Simulation summary

MgGeZn₂S₄ in Pmm2 | r2SCAN+rVV10 | ΔHf: -0.82 eV atom⁻¹
Y3CuO6 in P-1 | MACE-MPA-0 (machine-learned potential) | ΔHf: -2.93 eV atom⁻¹
BaMgAu₂Ga in I-4m2 | r²SCAN | ΔHf: -0.64 eV atom⁻¹
AgGaZn5 in P4/mmm | MACE-MPA-0 (machine-learned potential) | ΔHf: 0.05 eV atom⁻¹
Ti₂IrGe₅ in C222 | TM | ΔHf: -0.44 eV atom⁻¹
Y₄TiAl₅ in P4/mmm | AM05 (remark: doubtful: it includes the strain energy of another functional's geometry) | ΔHf: -0.37 eV atom⁻¹
Ti₄AlSn in C2/m | r²SCAN | ΔHf: -0.32 eV atom⁻¹
Ru₃InSi₂ in P4/mmm | r2SCAN-L (remark: doubtful: it includes the strain energy of another functional's geometry) | ΔHf: -0.36 eV atom⁻¹
KLi₂P in R-3m | RPA@r2SCAN | ΔHf: -0.66 eV atom⁻¹
AuSnBi in F-43m | r²SCAN | ΔHf: 0.02 eV atom⁻¹
TaAu₅ in C2/m | GGA-PBEsol | ΔHf: -0.01 eV atom⁻¹
ScPt₂Ga in I4/mmm | r²SCAN | ΔHf: -1.05 eV atom⁻¹
Pb₂Sn₂Se₂STe in Pmmm | r²SCAN | ΔHf: -0.48 eV atom⁻¹
Cs2BiOF5 in I4mm | r2SCAN+D3(BJ)-ATM | ΔHf: -2.37 eV atom⁻¹
YScIn₂N₄ in P4mm | GGA-PBEsol | ΔHf: -0.89 eV atom⁻¹
Ag2Sb in Fm-3m | DFT-LDA | ΔHf: 0.14 eV atom⁻¹
BaRhIrSn2 in I-4m2 | DFT-LDA | ΔHf: -0.53 eV atom⁻¹
Tl₃InP₂As₂ in C2 | optB88-vdW (remark: doubtful: it includes the strain energy of another functional's geometry) | ΔHf: 0.12 eV atom⁻¹
TiNiGe in P-62m | r2SCAN-L | ΔHf: -0.61 eV atom⁻¹
Hg5S2Se3 in Imm2 | PBEsol+D3 | ΔHf: -0.26 eV atom⁻¹
In₃GaN₂SbAs in Cm | SevenNet-0 (machine-learned potential) (remark: doubtful: it relaxed to a cell whose proportions differ from the given one's by over 8%) | ΔHf: 0.07 eV atom⁻¹
RuCu₃Ni₂ in P3m1 | HSE (remark: doubtful) | ΔHf: 0.10 eV atom⁻¹
PbMgCd2Zn2Se6 in Cm | r2SCAN+SOC | ΔHf: -0.81 eV atom⁻¹
MgSc₂C in R-3m | MS2 | ΔHf: -0.39 eV atom⁻¹
CaAg₂Ga₃ in P6/mmm | HSE | ΔHf: -0.26 eV atom⁻¹
Hg₂AgInSe₄ in I-42m | DFT-LDA | ΔHf: -0.27 eV atom⁻¹
In₂Al₃As₃Sb₂ in Imm2 | mBEEF (remark: doubtful: it includes the strain energy of another functional's geometry) | ΔHf: -0.38 eV atom⁻¹
VSiC2 in R3m | DFT-LDA (remark: doubtful: it includes the strain energy of another functional's geometry) | ΔHf: 0.12 eV atom⁻¹
Sc₃CoAu₂ in P4/mmm | r²SCAN | ΔHf: -0.70 eV atom⁻¹
hexagonal niobium diboride | RPA@r2SCAN | ΔHf: -0.74 eV atom⁻¹ [experimental value: formation enthalpy -246.9 kJ/mol (hexagonal)]
K₃TeH in Pm-3m | SG4 | ΔHf: -0.63 eV atom⁻¹
Pt₃SSe₂Te₃ in P3m1 | r2SCAN+rVV10 (remark: doubtful: it includes the strain energy of another functional's geometry) | ΔHf: -0.40 eV atom⁻¹